Relaxed structures from a DFT study of Hf on Al's site next to interstitial H in Al2O3 (C2/m); on the Al site with 6 O at a mean 1.93 Å

They can include metastable forms, forms that only their symmetry keeps from distorting, and reference structures, such as a clean host or a free molecule. Many lattices were held, and may come from another functional. Learned potentials proposed many of the starting structures, and made any amorphous part.

A supercell with the defect (75 Al, 1 H, 1 Hf and 114 O atoms, charge -1, net moment 1 μB), relaxed in HSE06:
191
Lattice="1.3533 11.64 -5.4554 -10.4556 5.82 -5.4297 3.1978 7.275 10.8979" pbc="T T T"
Al -8.463 14.507 -9.259
Al -8.463 17.436 -9.261
O -8.082 12.008 -7.617
O -8.064 14.643 -7.553
O -8.043 17.487 -7.563
Al -5.232 13.091 -7.05
Al -5.214 16.001 -7.045
O -4.281 14.546 -6.764
Hf -8.09 10.184 -6.717
O -4.288 11.647 -6.75
Al -8.38 13.228 -6.371
Al -2.445 14.545 -6.439
Al -8.356 16.058 -6.424
O -0.628 11.623 -5.817
O -6.497 13.154 -5.778
O -6.506 16.029 -5.799
O -6.504 18.917 -5.801
O -6.326 10.185 -5.585
O -2.611 10.187 -5.077
O -2.592 13.103 -5.074
O -2.586 16.008 -5.085
O -8.453 8.648 -5.04
O -8.452 11.72 -5.043
O -8.507 14.595 -5.048
Al -0.776 10.182 -4.462
Al -0.758 13.094 -4.465
Al -6.644 5.807 -4.429
Al -6.646 8.716 -4.366
Al -6.646 11.657 -4.368
Al -6.642 14.565 -4.433
Al -6.658 17.467 -4.441
Al -6.665 20.372 -4.438
O -4.807 8.71 -4.05
O 1.064 10.162 -4.131
O -4.806 11.669 -4.053
O 1.081 13.086 -4.128
O -4.804 14.568 -4.11
O -4.815 17.473 -4.124
Al -3.86 7.264 -3.818
Al -3.895 10.189 -3.821
Al -3.866 13.117 -3.81
Al -3.873 16.022 -3.836
O -6.955 4.357 -3.297
O -6.958 7.248 -3.273
O -1.084 8.733 -3.33
O -1.076 11.645 -3.321
O -6.956 13.125 -3.277
O -1.055 14.555 -3.333
O -6.963 16.018 -3.306
O -6.976 18.916 -3.308
O -6.985 21.822 -3.305
O -7.001 10.188 -3.235
O -3.48 4.359 -2.119
O -3.472 7.272 -2.107
O -3.481 10.193 -2.109
O -3.469 13.11 -2.103
O -3.465 16.008 -2.139
O -3.472 18.918 -2.141
Al -0.697 5.846 -1.651
Al -6.555 7.268 -1.574
Al -0.695 8.759 -1.621
Al -6.56 10.19 -1.553
Al -0.685 11.66 -1.612
Al -6.556 13.108 -1.576
Al -0.661 14.558 -1.626
Al -6.567 16.012 -1.596
Al -0.645 17.46 -1.649
Al -6.579 18.906 -1.596
Al -6.589 21.805 -1.597
O 0.208 4.365 -1.456
O 0.286 16.006 -1.361
O -5.624 5.812 -1.298
O 0.219 7.31 -1.304
O -5.628 8.728 -1.287
O 0.246 10.21 -1.318
O -5.628 11.65 -1.287
O 0.267 13.104 -1.329
O -5.622 14.564 -1.315
O -5.62 17.463 -1.333
O -5.64 20.359 -1.326
Al -3.786 5.815 -0.983
Al -3.791 8.734 -0.981
Al -3.792 11.653 -0.971
Al 2.113 13.115 -1.006
Al -3.785 14.569 -0.977
Al -3.767 17.461 -1.004
Al -3.797 20.345 -0.981
O -1.962 2.906 -0.367
O -1.959 5.822 -0.372
O -1.972 8.747 -0.358
O -1.967 11.65 -0.354
O -7.864 13.091 -0.356
O -1.944 14.55 -0.374
O -1.935 17.463 -0.427
O -7.864 10.187 -0.334
O 1.971 14.537 0.349
O -3.919 16.007 0.344
O -3.923 18.915 0.341
O -3.944 7.279 0.378
O -3.954 10.194 0.39
O 1.955 11.65 0.362
O -3.949 13.108 0.397
O -3.955 21.804 0.391
Al -2.092 4.361 0.976
Al -2.107 7.274 0.989
Al -2.124 10.189 1.006
Al -8.027 11.641 1.016
Al -2.115 13.099 1.009
Al -2.062 15.998 0.962
Al -2.058 18.926 0.963
O -6.311 17.458 1.235
O -0.237 4.359 1.275
O -0.269 7.269 1.317
O -6.178 8.743 1.337
O -0.283 10.184 1.319
O -6.183 11.657 1.343
O -0.268 13.086 1.311
O -6.184 14.582 1.294
O -0.218 15.973 1.255
O -0.213 18.952 1.268
O -6.193 20.333 1.287
Al 0.685 2.898 1.596
Al 0.688 5.819 1.593
Al -5.238 7.29 1.619
Al 0.646 8.73 1.613
Al -5.248 10.203 1.637
Al 0.657 11.634 1.602
Al -5.256 13.133 1.648
Al 0.682 14.531 1.597
Al -5.223 16.083 1.603
Al 0.64 17.46 1.597
Al -5.227 18.835 1.599
O -2.143 17.462 2.042
O -2.403 5.812 2.107
O -2.418 8.726 2.132
O -2.423 11.639 2.143
O -2.389 14.556 2.126
O -2.388 20.365 2.127
H -4.356 17.459 2.293
O 1.069 2.916 3.311
O 1.068 5.821 3.308
O 1.061 8.725 3.306
O -4.845 10.156 3.341
O 1.052 11.638 3.304
O 1.054 14.552 3.304
O -4.881 15.634 3.286
O 1.041 17.459 3.309
O 1.072 20.367 3.327
O -4.866 12.999 3.357
Al -2.016 8.727 3.837
Al -2.042 14.556 3.848
Al -2.035 17.462 3.807
Al -2.029 11.638 3.851
O -1.073 7.276 4.1
O -1.087 10.183 4.122
O -1.097 13.095 4.125
O -1.097 15.999 4.143
O -7.013 11.616 4.155
O -7.041 14.517 4.171
Al 0.764 4.372 4.445
Al 0.759 7.273 4.449
Al 0.755 10.178 4.435
Al 0.741 13.101 4.433
Al 0.733 16.003 4.446
Al -5.163 11.58 4.488
Al -5.185 14.414 4.535
Al 0.736 18.91 4.455
O 2.566 10.176 5.04
O 2.554 13.105 5.04
O -3.301 8.732 5.084
O -3.311 11.614 5.109
O -3.301 14.492 5.126
O 2.569 16.005 5.067
O 0.604 5.817 5.808
O 0.612 8.728 5.792
O 0.582 11.638 5.797
O 0.591 14.556 5.8
O -5.313 13.046 5.861
Al 2.445 8.733 6.42
Al 2.372 11.64 6.423
Al 2.433 14.546 6.416
Al -3.455 10.177 6.463
O -1.606 10.184 6.78
O -1.607 13.09 6.796
Al -0.647 8.745 7.066
Al -0.681 11.636 7.073
O 2.12 7.272 7.571
O 2.06 10.159 7.551
O 2.057 13.12 7.55
Al 2.5 7.247 9.282
Al 2.499 10.16 9.25
